First-principles data

Within DFT (r2SCAN), RuMoV<sub>2</sub>P<sub>4</sub> in Fmm2, No. 42 is found to have a formation enthalpy of -0.72 eV atom⁻¹.

WCrO<sub>4</sub> in P-1, No. 2 was studied in DFT-PBE, where its formation enthalpy equals -2.00 eV atom⁻¹.

Os<sub>4</sub>LuLaP<sub>4</sub> in P4/mmm, No. 123 was studied in DFT (r2SCAN), where its formation enthalpy equals -0.85 eV atom⁻¹.

double perovskite IrScSr<sub>2</sub>O<sub>6</sub> was studied in DFT (r2SCAN), where its formation enthalpy equals -2.65 eV atom⁻¹.

VThB<sub>4</sub> in Cmmm, No. 65 was studied in DFT-PBE, where its formation enthalpy equals -0.67 eV atom⁻¹.

AcCaF<sub>5</sub> in I4<sub>1</sub>md, No. 109 was studied in DFT (r2SCAN), where its formation enthalpy equals -4.34 eV atom⁻¹.

Within HSEsol, Tl2HfI6 in Fm-3m is found to have a formation enthalpy of -0.86 eV atom⁻¹.

Within r2SCAN+rVV10, Zr<sub>3</sub>Ni<sub>5</sub>Te<sub>6</sub> in P31m, No. 157 is found to have a formation enthalpy of -0.62 eV atom⁻¹.

Si<sub>2</sub>CNF in Pca2<sub>1</sub>, No. 29 was studied in r2SCAN+rVV10, where its formation enthalpy equals -1.39 eV atom⁻¹.

BeTlBr<sub>4</sub> in P-3, No. 147 was studied in r2SCAN+rVV10, where its formation enthalpy equals -0.90 eV atom⁻¹.

MgCaC in Pnma, No. 62 was studied in DFT (r2SCAN), where its formation enthalpy equals 0.19 eV atom⁻¹.

Nb<sub>3</sub>Ti<sub>2</sub>Ba<sub>2</sub>O<sub>9</sub> in P4/mmm, No. 123 was studied in DFT (r2SCAN), where its formation enthalpy equals -2.92 eV atom⁻¹.

Cu<sub>3</sub>EuPb<sub>2</sub>Sr<sub>2</sub>O<sub>8</sub> in P4/mmm, No. 123 was studied in DFT (r2SCAN), where its formation enthalpy equals -1.82 eV atom⁻¹.

Within DFT-PBE, Ba3Y4O9 in R32 is found to have a formation enthalpy of -3.18 eV atom⁻¹.

Within DFT (r2SCAN), CsCo2(PO4)2 in I222 is found to have a formation enthalpy of -2.00 eV atom⁻¹.

RbCoO2 in P4/nmm was studied in r2SCAN+U, where its formation enthalpy equals -1.38 eV atom⁻¹.

Within r2SCAN+rVV10, PbAgSeF in Cmme, No. 67 is found to have a formation enthalpy of -1.16 eV atom⁻¹.

Within DFT (r2SCAN), NaCuF3 in Ibam is found to have a formation enthalpy of -2.29 eV atom⁻¹.

Re<sub>2</sub>BiO<sub>6</sub> in C2/c, No. 15 was studied in DFT-PBE, where its formation enthalpy equals -1.46 eV atom⁻¹.

Within DFT (r2SCAN), LiSb(BO3)2 in R-3 is found to have a formation enthalpy of -2.21 eV atom⁻¹.

MnRe<sub>2</sub>B<sub>2</sub> in Immm, No. 71 was studied in DFT (r2SCAN), where its formation enthalpy equals -0.23 eV atom⁻¹.

Within DFT-PBE, rhombohedral perovskite barium cerate is found to have a formation enthalpy of -3.16 eV atom⁻¹. Experiment gives BaCeO3 (perovskite, Pnma) a formation enthalpy of -1688.6 kJ/mol (powder, 298 K, solution calorimetry).

NbCe<sub>3</sub>P<sub>5</sub> in P6<sub>3</sub>/mcm, No. 193 was studied in DFT-PBE, where its formation enthalpy equals -1.23 eV atom⁻¹.

Ru<sub>2</sub>LaAs<sub>2</sub> in I4/mmm, No. 139 was studied in r2SCAN+rVV10, where its formation enthalpy equals -0.87 eV atom⁻¹.